## TiTa2AgZnSn2Ge [#75]
r2SCAN results
largest atomic moment: 0.96 μB
magnetisation: 0.02 T
size of the spin polarisation at Fermi level: 7 %

## Ti2RuSi [#59]
r2SCAN results
energy of formation: -0.67 eV per atom

## Ti4Te5 [#2]
r2SCAN+rVV10 results
remark: the magnetic order is undecided
net moment: 0.44 μB per atom

## Zr3Cu5 [#4]
r2SCAN results
energy of formation: -0.13 eV per atom

## Sc2SiSe5 [P63/mmc]
r2SCAN+rVV10 results
energy of formation: -1.27 eV per atom

## ScMoO2 [#2]
r2SCAN results
volume: 12.3 Å³ per atom

## NbMoMn3P5 [#186]
r2SCAN+rVV10 results
largest atomic moment: 2.81 μB
magnetisation: 0.00 T
size of the spin polarisation at Fermi level: 0.00 %
lead of parallel spins over the best other order: -44 meV per magnetic atom

## Ge3N4 [Cm]
DD-r2SCANH with spin-orbit coupling results
excess of the least direct gap over the band gap by DD-r2SCANH: 0.00 eV

## CaC2-type barium carbide
r2SCAN results
volume: 23.1 Å³ per atom

## Cs6CaSn8(1 0 0) surface [#205]
r2SCAN results
surface energy: 0.18 J/m²

## LuNbO3 [P-1]
r2SCAN results
net moment: 0.00 μB per atom

## Si8C7ONH [R3m]
r2SCAN results
volume: 10.5 Å³ per atom

## L21 Co2HfAl
r2SCAN results
density: 9.80 g/cm³
energy above competing phases: -79 meV/atom
cohesive energy: 5.41 eV/atom
states at Fermi level: 0.23 per eV per atom

## Cs2KZrSF5 [I4mm]
r2SCAN results
net moment: 0.00 μB per atom

## Mn3MoO6(10-14) surface [#146]
r2SCAN+U results
surface energy: 0.86 J/m²

## LaNi2NO5 [#1]
r2SCAN+U results
largest atomic moment: 1.66 μB
magnetisation: 0.00 T
lead of parallel spins over the best other order: -101 meV per magnetic atom

## Sn5C [#10]
r2SCAN results
net moment: 0.00 μB per atom

## CsVSe2 [I-42d]
r2SCAN+rVV10 results
volume: 32.5 Å³ per atom

## WMo2O7 [#173]
r2SCAN+rVV10 results
energy of formation: -2.15 eV per atom

## CrB-type niobium monoboride
r2SCAN results
density: 7.54 g/cm³
cohesive energy: 7.16 eV/atom
states at Fermi level: 0.233 per eV per atom
observed: density = 7.57 g/cm³ (δ, orthorhombic, theoretical density from lattice)

## Sr3ScInSb4 [#10]
r2SCAN results
density: 4.81 g/cm³
energy above competing phases: 56 meV/atom
cohesive energy: 3.47 eV/atom

## CaFe4V2O12 [#160]
r2SCAN+U results
theoretical band gap: 2.21 eV

## LiLa4AlTiO10 [#36]
HSE06 results
theoretical least direct gap: 4.93 eV
theoretical band gap with spin-orbit coupling: 4.87 eV

## K13Fe17O32 [#82]
r2SCAN+U results
net moment: 0.08 μB per atom

## Ti4MnCo3(2 1 1) surface [#229]
r2SCAN results
surface energy: 2.55 J/m²

## GdNiO3 [Pnma]
r2SCAN results
density: 8.17 g/cm³
energy above competing phases: -66 meV/atom
cohesive energy: 5.90 eV/atom
states at Fermi level: 0.11 per eV per atom

## carbon tetrafluoride [#121]
r2SCAN+rVV10 results
net moment: 0.00 μB per atom

## Zr3BN5 [#10]
r2SCAN results
density: 5.51 g/cm³
energy above competing phases: 144 meV/atom
cohesive energy: 6.81 eV/atom
states at Fermi level: 0.10 per eV per atom

## MgTi4V7O16 [#166]
r2SCAN+U results
theoretical band gap: 1.26 eV

## La2FeS4 [P21/c]
r2SCAN+rVV10 results
net moment: 0.00 μB per atom

## BaCo2GeO6 [Pbcm]
r2SCAN+U results
energy of formation: -1.89 eV per atom

## Sc3AsO6 [#14]
r2SCAN+rVV10 results
density: 4.10 g/cm³
cohesive energy: 6.45 eV/atom